compound & space group & case & method & result \\
\hline
ZrTa$_{3}$Al$_{2}$ & Fmm2 & on the lattice of ZrTa3Ga2 & r²SCAN & density of states within about 0.2 eV of the Fermi level 0.444 states/eV per atom; Drude plasma energy (mean over directions) 3.064 eV; resistivity times mean free path, ρλ (mean over directions) 20.40 10⁻¹⁶ Ω m² \\
HfTiNbN3 & I4mm & at 3 GPa & LAK & density of states within about 0.2 eV of the Fermi level 0.308 states/eV per atom \\
CaTaIr$_{2}$Al & I$\bar{4}$m2 & on the lattice of CaZrIr2Al & HSE12s & density of states within about 0.2 eV of the Fermi level 0.502 states/eV per atom \\
TaNb$_{2}$Pt$_{3}$ & P4/mmm & - & vdW-DF-cx & density of states within about 0.2 eV of the Fermi level 0.616 states/eV per atom \\
Ti$_{4}$ZrCu & P4/mmm & - & LDA & density of states within about 0.2 eV of the Fermi level 1.050 states/eV per atom \\
IrPtCu2 & P4mm & on the lattice of IrNiCu2 & PBEsol & density of states within about 0.2 eV of the Fermi level 0.832 states/eV per atom; mean Fermi velocity 3.792 10⁵ m/s; Drude plasma energy (mean over directions) 6.244 eV; Drude plasma energy (in the basal plane) 6.731 eV; Drude plasma energy (along c) 5.133 eV; resistivity times mean free path, ρλ (mean over directions) 7.097 10⁻¹⁶ Ω m² \\
Au$_{5}$InSb & P4/mmm & on the lattice of Pd5InSb & r2SCAN+rVV10 & density of states within about 0.2 eV of the Fermi level 0.273 states/eV per atom \\
V$_{6}$SnSb & Pm$\bar{3}$ & - & HSE06 & density of states within about 0.2 eV of the Fermi level 0.454 states/eV per atom \\
Mg$_{2}$La$_{2}$Au$_{2}$Si$_{3}$Ge & C2 & - & HISS & density of states within about 0.2 eV of the Fermi level 0.256 states/eV per atom \\
Mo$_{3}$Pt$_{2}$Cu$_{3}$ & P$\bar{4}$m2 & - & BEEF-vdW & density of states within about 0.2 eV of the Fermi level 0.659 states/eV per atom \\
La$_{4}$Mg$_{3}$Ga & R$\bar{3}$m & at 2 GPa & r2SCAN+SOC & density of states within about 0.2 eV of the Fermi level 0.978 states/eV per atom \\
CrAs2 & C2/m & +4.5% uniaxial strain along [001], other dimensions held & r²SCAN & density of states within about 0.2 eV of the Fermi level 0.315 states/eV per atom; energy relative to the unstrained cell 22.40 meV/atom; uniaxial stress, positive in tension 10.14 GPa \\
Nb$_{4}$B$_{2}$SnTe & P$\bar{6}$m2 & - & HSE06 & density of states within about 0.2 eV of the Fermi level 0.319 states/eV per atom; shear modulus (Hill average) 102.5 GPa; Young's modulus (Hill average) 254.5 GPa; elastic constant C11 269.1 GPa; elastic constant C12 89.68 GPa; elastic constant C13 121.0 GPa \\
Hg$_{2}$Ag$_{3}$ & C2/m & - & LDA & density of states within about 0.2 eV of the Fermi level 0.246 states/eV per atom \\
ZrPd$_{2}$Zn$_{3}$ & P4mm & on the lattice of TiPd2Zn3 & PBEsol & density of states within about 0.2 eV of the Fermi level 0.608 states/eV per atom \\
Ti3Cu4Ga2 & P-62m & - & HSE12s & density of states within about 0.2 eV of the Fermi level 0.370 states/eV per atom \\
NiVP$_{2}$ & P6$_{3}$/mmc & - & vdW-DF2 & density of states within about 0.2 eV of the Fermi level 0.605 states/eV per atom \\
ScPt$_{2}$ & I4/mmm & - & r2SCAN+D3(BJ)+SOC & density of states within about 0.2 eV of the Fermi level 0.659 states/eV per atom; mean Fermi velocity 3.304 10⁵ m/s \\
La$_{2}$Ir$_{2}$Zn & Immm & on the lattice of La2Ni2Zn & BEEF-vdW & density of states within about 0.2 eV of the Fermi level 0.718 states/eV per atom \\
BeSiB & F$\bar{4}$3m & - & AM05 & density of states within about 0.2 eV of the Fermi level 0.363 states/eV per atom; mean Fermi velocity 9.679 10⁵ m/s; Drude plasma energy (mean over directions) 10.11 eV; resistivity times mean free path, ρλ (mean over directions) 5.147 10⁻¹⁶ Ω m² \\
CdI2-type palladium ditelluride & - & -1% uniaxial strain along [11-20] & PBEsol & density of states within about 0.2 eV of the Fermi level 0.486 states/eV per atom; mean Fermi velocity 6.690 10⁵ m/s; energy relative to the unstrained cell 0.592 meV/atom; uniaxial stress, positive in tension -0.792 GPa \\
CaYS$_{2}$ & P4/mmm & - & LDA & density of states within about 0.2 eV of the Fermi level 0.279 states/eV per atom; mean Fermi velocity 8.083 10⁵ m/s \\
Sb$_{3}$GaS$_{4}$Te$_{2}$ & Cm & on the lattice of In3GaS4Te2 & LDA & density of states within about 0.2 eV of the Fermi level 0.179 states/eV per atom \\
MgLaRh$_{4}$ & F$\bar{4}$3m & - & PBEsol & density of states within about 0.2 eV of the Fermi level 0.954 states/eV per atom; shear modulus (Hill average) 45.83 GPa; Young's modulus (Hill average) 125.4 GPa; elastic constant C11 200.8 GPa; elastic constant C12 137.6 GPa; elastic constant C44 58.82 GPa \\